Within PBEsol on rescaled r2SCAN geometries, an additional F atom in a-Ti37Al27C36 (most favorable site in a single supercell, 1.77, 1.81 and 2.56 Å from nearby Al atoms, zero-point energy not included) (remark: not checked against measurements; a learned potential made the glass) is found to have an E_sol (most stable site, per atom, vs. F2 gas) of -3.92 eV.

an additional H atom in a-TaN (ensemble average over cells, no zero-point contribution) was studied in PBEsol on rescaled r2SCAN geometries (remark: not checked against measurements; a learned potential made the glass), where its E_sol (most stable site, per atom, vs. H2 gas) equals -0.44 eV.

Within PBEsol on rescaled r2SCAN geometries, an additional B atom in a-MoN (in one cell, at the most stable site, with nearby atoms N 1.45, N 1.46, N 1.47, Mo 2.47, Mo 2.47, Mo 2.48 Å away, without zero-point energy) (remark: not checked against measurements; a learned potential made the glass) is found to have a solution energy at the most stable site (per atom, from α-rhombohedral B) of -0.14 eV.

Within RPBE on rescaled r2SCAN geometries, an additional O atom in a-Ru37Ta37N26 (in one cell, at the most stable site, with nearby atoms Ru 2.04, Ta 2.05, Ta 2.11, Ta 2.12 Å away, without zero-point energy) (remark: not checked against measurements; a learned potential made the glass) is found to have a solution energy per atom at the most stable site relative to triplet O2 gas of -2.68 eV.

Within r²SCAN, an additional N atom in a-Ta4N5 (ensemble average over cells, no zero-point contribution) (remark: not checked against measurements; the glass itself settled at a site, which makes this unsure; a most stable site has a host atom moved to another place, and a lower one may have been missed; a learned potential made the glass) is found to have an E_sol (most stable site, per atom, vs. N2 gas) of -1.82 eV.

an additional O atom in a-Ti42Si8N50 (in one cell, at the most stable site, with nearby atoms Si 1.61, Ti 1.87, N 2.56 Å away, without zero-point energy) was studied in PBEsol on rescaled r2SCAN geometries (remark: not checked against measurements; a learned potential made the glass), where its solution energy per atom at the most stable site relative to triplet O2 gas equals -4.55 eV.

an additional F atom in a-W2N (most favorable site in a single supercell, 2.15, 2.19 and 2.37 Å from nearby W atoms, zero-point energy not included) was studied in RPBE on rescaled r2SCAN geometries (remark: not checked against measurements; the glass itself settled at a site, which makes this unsure; a learned potential made the glass), where its E_sol (most stable site, per atom, vs. F2 gas) equals -2.47 eV.

Within PBEsol on rescaled r2SCAN geometries, an additional F atom in a-TaN (ensemble average over cells, no zero-point contribution) (remark: not checked against measurements; a learned potential made the glass) is found to have an E_sol (most stable site, per atom, vs. F2 gas) of -3.69 eV.

Within r²SCAN, an additional O atom in a-Ta50C25N25 (energetically most favourable site in one cell, with tantalum neighbours 2.06, 2.07, 2.20 and 2.29 Å away, ZPVE omitted) (remark: not checked against measurements; a learned potential made the glass) is found to have a solution energy per atom at the most stable site relative to triplet O2 gas of -3.89 eV.

an extra H atom in amorphous Ta50N32O18 (in one cell, at the most stable site, with nearby atoms Ta 1.93, Ta 2.01, Ta 2.07 Å away, without zero-point energy) was studied in PBEsol on rescaled r2SCAN geometries (remark: not checked against measurements; a learned potential made the glass), where its E_sol (most stable site, per atom, vs. H2 gas) equals -0.74 eV.

an additional H atom in a-Ta2N (ensemble average over cells, no zero-point contribution) was studied in r²SCAN (remark: not checked against measurements; a learned potential made the glass), where its E_sol (most stable site, per atom, vs. H2 gas) equals -0.62 eV.

Within r²SCAN, an additional N atom in a-WSi2 (ensemble average over cells, no zero-point contribution) (remark: not checked against measurements; a learned potential made the glass) is found to have an E_sol (most stable site, per atom, vs. N2 gas) of -0.88 eV.